Compound; Space group; Theory; Enthalpy of formation [eV/atom]
tetragonal Ti3Pt2Ga; P4/mmm; PBEsol; -0.80